Calculations on Nb3Sb (Pm-3n) with DFT-r2SCAN yield a D(E) averaged from about 0.4 eV below to about 0.4 eV above EF of 0.670 states/eV per atom.

Calculations on the Rh-Al compound RhAl2 (Fm-3m) with TASK yield a D(E) averaged from about 0.4 eV below to about 0.4 eV above EF of 0.402 states/eV per atom.

Calculations on Pt3PdCoNiSi6 (Pm) with DFT-HSE06 yield a D(E) averaged from about 0.4 eV below to about 0.4 eV above EF of 0.113 states/eV per atom.

Calculations on the Mg-Hf compound MgHf2 (R-3m) with DFT-HSE06 yield a D(E) averaged from about 0.4 eV below to about 0.4 eV above EF of 0.415 states/eV per atom.

With DFT (LDA), we obtain for the Cr-Fe-Ir compound CrFeIr2 (Pmm2) (1 + 1 superlattice) a D(E) averaged from about 0.4 eV below to about 0.4 eV above EF of 0.939 states/eV per atom.

With r²SCAN-L, we obtain for the nickel copper antimonide Ni5CuSb2 (R-3m) a D(E) averaged from about 0.4 eV below to about 0.4 eV above EF of 0.605 states/eV per atom.

Calculations on MgLaGa4 (F-43m) with HSE12 yield a D(E) averaged from about 0.4 eV below to about 0.4 eV above EF of 0.575 states/eV per atom.

Calculations on the Pt-Ag-In compound Pt2AgIn (P4/mmm) with DFT-PBEsol yield a D(E) averaged from about 0.4 eV below to about 0.4 eV above EF of 0.276 states/eV per atom.

Calculations on Pt5Cd (Cmmm) with DFT-r2SCAN yield a D(E) averaged from about 0.4 eV below to about 0.4 eV above EF of 0.848 states/eV per atom.

Calculations on Zr6CN (P312) with MS-B86bl yield a D(E) averaged from about 0.4 eV below to about 0.4 eV above EF of 0.817 states/eV per atom.

Calculations on HfFeIr2Co2Ga2 (P-4m2) with DFT-PBEsol yield a D(E) averaged from about 0.4 eV below to about 0.4 eV above EF of 0.529 states/eV per atom, a spin polarization near the Fermi level of -36.74 % and a largest local spin magnetic moment μ_spin of 2.710 Bohr magnetons.

Calculations on the Ta-Mo-W compound Ta2Mo3W3 (Pmmn) (2 + 2 superlattice) with DFT-HSE06 yield a D(E) averaged from about 0.4 eV below to about 0.4 eV above EF of 0.348 states/eV per atom.